DFT results

LDA run on (110) MoRu3Al2 surface (#123), 4.2 Å thick film (remark: doubtful: it includes the strain energy of another functional's geometry) finished: surface energy γ = 2.9 J m⁻²